{"formula": "wurtzite GaN", "sg": "P63mc", "case": "interstitial Ag, net spin 1 μB at charge +2 and 0 μB at charge +1", "xc": "HISS", "remark": "such values missed their lab check", "PL FWHM (0 K, electron capture, initial charge +2) [eV]": 0.39}
{"formula": "β-N4Si3", "sg": "P6_3/m, hexagonal", "case": "palladium substituting for silicon, total spin moment of 1 μB in the -3 charge state and 0 μB in the -4 charge state", "xc": "HISS", "remark": "an unsure charge correction; such values missed their lab check", "emission linewidth at 0 K for hole capture by the -4 charge state [eV]": 0.49}
{"formula": "monoclinic HfO2", "case": "rhodium substituting for hafnium, spin magnetic moments of 0 and 1 μB in charge states -3 and -4, respectively, metastable in charge state -3", "xc": "HISS", "remark": "a lower electronic state was found; one charge is never the lowest (negative U); the host also self-traps holes; such values missed their lab check", "emission linewidth at 0 K for hole capture by the -4 charge state [eV]": 0.51}
{"formula": "4H-CSi", "case": "interstitial boron atom, total spin moment of 1 μB in the +2 charge state and 0 μB in the +1 charge state", "xc": "r2SCAN", "remark": "such values missed their lab check", "PL FWHM (0 K, electron capture, initial charge +2) [eV]": 0.37}
{"formula": "Si", "case": "arsenic-vacancy complex, total spin moment of 1 μB in the 0 charge state and 0 μB in the -1 charge state", "xc": "DD-r2SCAN", "remark": "the spin is unsure; a lower electronic state was found; such values missed their lab check", "emission linewidth at 0 K for hole capture by the -1 charge state [eV]": 0.08}
{"formula": "m-O2Zr", "case": "mercury substituting for zirconium, total spin moment of 0 μB in the +2 charge state and 1 μB in the +1 charge state", "xc": "r2SCAN", "remark": "such values missed their lab check", "PL FWHM (0 K, electron capture, initial charge +2) [eV]": 0.51}
{"formula": "monoclinic Ga2O3", "case": "nitrogen substituting for oxygen, O site, CN = 3 (Ga), d_avg = 1.87 Å, M = 1 μB (q = 0), 0 μB (q = -1), metastable at q = -1", "xc": "HSE06", "remark": "the host also self-traps holes; such values missed their lab check", "emission linewidth at 0 K for hole capture by the -1 charge state [eV]": 0.55}
{"formula": "quartz (O2Si)", "sg": "P3_221, trigonal", "case": "interstitial platinum atom, spin magnetic moments of 1 and 0 μB in charge states -1 and -2, respectively, metastable in charge state -1", "xc": "HISS", "remark": "one charge is never the lowest (negative U); such values missed their lab check", "PL FWHM (0 K, electron capture, initial charge -1) [eV]": 0.54, "emission linewidth at 0 K for hole capture by the -2 charge state [eV]": 0.52}